DFT results

DFT-PBEsol run on Fe2SbPSe6, 2D slab, keeping the Mn2SbPSe6 lattice finished: magnetic moment = 0.19 μB per atom
PET-OMAD-S (machine-learned potential) run on InGa2SbBi2 (P3m1) finished: shear modulus (Hill average) = 17.81 GPa, Young's modulus (Hill average) = 46.57 GPa, elastic constant C11 = 68.68 GPa, elastic constant C12 = 28.49 GPa, elastic constant C13 = 23.60 GPa, elastic constant C33 = 74.60 GPa
DFT-PBE run on Na4Mg2CS2 (P4/mmm) finished: lattice constant a = 4.665 Å, lattice constant c = 8.565 Å, density = 1.931 g/cm³, mean distance to the nearest neighbour = 2.607 Å
optB86b-vdW run on WPCl (P-6m2), under an applied pressure of 1 GPa finished: density of states within about 0.2 eV of the Fermi level = 0.635 states/eV per atom
PBE+D3(BJ) run on beta-GaS, (0001)-plane biaxial strain: -1.5% finished: strain normal to the (0001) plane = 0.734 %
DFT (LDA) run on ordered HfGe0.5Si0.5O4 (I-4) finished: volume = 9.7 Å³ per atom
PBEsol+D3(BJ) run on ordered In0.5GaAl0.5O3 (Cm) finished: electron effective mass = 0.24 electron masses
DFT-PBE run on FeNi2 (Fmmm) finished: volume = 11.2 Å³ per atom
DFT-PBE run on Cs2RbInF6 (Fm-3m) finished: volume = 22.5 Å³ per atom
DFT-PBEsol run on ZrPtS4, 2D slab, in-plane uniaxial ε = -1%, ⊥ shortest lattice translation finished: energy relative to the unstrained cell = 0.633 meV/atom, uniaxial stress, positive in tension = -0.528 N/m
DFT-r2SCAN run on Ti4CN3 (R-3m) finished: density of states within about 0.2 eV of the Fermi level = 0.367 states/eV per atom
DFT-PBEsol run on NbMo3As4 (Pm), -0.5% biaxial strain in the (001) plane finished: volume = 16.2 Å³ per atom